First-principles data

r²SCAN run on amorphous In-Ga-Zn oxide (In:Ga:Zn = 4:2:3), O atom (bonded to 2 In and 2 Zn; 2.87 Å from the defect) at an O vacancy with one H 3.5 Å away (charge -1; as H on metal; the missing O was bonded to 3 In and 1 Zn; the metals nearest to the vacant site are In at 1.9 Å, In at 2.2 Å, In at 2.2 Å, In at 2.4 Å and Zn at 2.9 Å) (remark: such values missed their lab check; a learned potential made the glass; it may ionize in a larger cell; metals trap two of the electrons, and in HSE06 such forms are almost never as stable as charge +1; the sign means little, as η is near 1) finished: ¹⁷O NMR quadrupolar coupling parameter C_Q = -2.42 MHz, η (EFG) = 0.91
LAK on r²SCAN geometries run on amorphous indium gallium zinc oxide with an atomic ratio of In:Ga:Zn = 5:1:6, O atom (bonded to 2 In and 3 Zn; to 1 In and 3 Zn without the defect; 2.98 Å from the defect) at an O vacancy (charge 0; the missing O was bonded to 4 Zn; nearest metals Zn at 1.5 Å, Zn at 1.6 Å, Zn at 1.7 Å, Zn at 2.9 Å and Zn at 3.2 Å) (remark: such values missed their lab check; a learned potential made the glass) finished: ¹⁷O NMR quadrupolar coupling parameter C_Q = -2.68 MHz